Computed values

Q: What does DFT-LDA give for tetragonal ordered In₀.₅Al₀.₅Sb in P4̄m2 (P = 4 GPa) (remark: without LO-TO splitting)?
A: The maximum zone-center phonon frequency (no LO-TO splitting) is 338 cm^-1.

In the lab, unstrained Se (trigonal selenium, P3121) shows a highest zone-centre phonon of 237 cm⁻¹ (single crystal, A1, Raman).
Q: What does PBE+D3(BJ) give for t-Se (ε_biax = +1.6% in the (0001) plane) (remark: without LO-TO splitting)?
A: The maximum zone-center phonon frequency (no LO-TO splitting) is 206 cm^-1.